Calculations on molybdenum substituting for titanium in rutile TiO2 (P4_2/mnm) (charge +1, spin 1/2, about Cs symmetry, nucleus: Ti with 6 O at 1.94 to 2.01 Å, 3.6 Å from the atom with the most spin, mean of 2 alike) with r²SCAN on HSE06 geometries (remark: not checked against measurements; its structure isn't quite that of the measured centre) yield a ⁴⁷Ti QCC of -17.8 MHz.

Calculations on Ti on Hf's site next to interstitial Li in monoclinic HfO2 (P21/c) (charge 0, spin 1/2, about C1 symmetry, nucleus: Ti with 7 O at 2.02 to 2.41 Å and 1 Li at 2.31 Å, part of the defect and with the most spin) with DD-PBE0 on HSE06 geometries (remark: not checked against measurements) yield a ⁴⁷Ti QCC of -54.9 MHz.

With DD-PBE0 on HSE06 geometries, we obtain for cobalt substituting for titanium in tetragonal SrTiO3 (I4/mcm) (charge -2, spin 3/2, about Ci symmetry, nucleus: Ti with 6 O at 1.82 to 2.05 Å, 3.85 Å from the atom with the most spin, mean of 2 alike) (remark: not checked against measurements; some of the distortion may be the host's own) a ⁴⁷Ti QCC of -18.0 MHz.

With HSE, we obtain for titanium substituting for silicon next to magnesium substituting for silicon in β-Si3N4 (P6_3/m) (charge -1, spin 1/2, about C1 symmetry, nucleus: Ti with 4 N at 1.77 to 1.91 Å, part of the defect, 4.59 Å from the atom with the most spin) (remark: not checked against measurements) a ⁴⁷Ti QCC of -29.1 MHz and an EFG asymmetry (Vxx − Vyy)/Vzz of 0.37.